compound & space group & theory & remark & result \\
\hline
TaCuSi & Pnma & DFT (r2SCAN) & - & absolute value of eQV_zz/h at the copper nucleus 5.30 MHz; highest nuclear quadrupole resonance frequency of copper 2.84 MHz; electric field gradient (EFG) V$_{zz}$ at silicon nuclei 2.74 ×10²¹ V/m²; EFG asymmetry (Si) 0.12 \\
K2NbF7 & P21/c & hybrid DFT (HSE06) & - & calculated smallest direct band-gap energy E$_g$,dir 6.95 eV; calculated band gap with SOC 6.94 eV \\
HfTa8Nb2 & C2/m & DFT (r2SCAN) & - & Im ε$_{inter}$ at ħω = 0.5 eV 115; Im ε$_{inter}$ at ħω = 0.75 eV 33; Im ε$_{inter}$ at ħω = 1 eV 17; Im ε$_{inter}$ at ħω = 1.25 eV 13; Im ε$_{inter}$ at ħω = 1.5 eV 10; Im ε$_{inter}$ at ħω = 2 eV 7.6 \\
CeAuBi$_2$ & P4/nmm & r2SCAN+rVV10 & metallic, and in good metals electrons carry most of the heat & ratio of bulk to shear moduli (K/G) 2.42; v$_l$ 2.94 km/s; v$_t$ 1.52 km/s; mean sound velocity v$_m$ 1.70 km/s; Debye temperature θ$_D$ 169 K; κ$_L$,min 0.37 W/m-K \\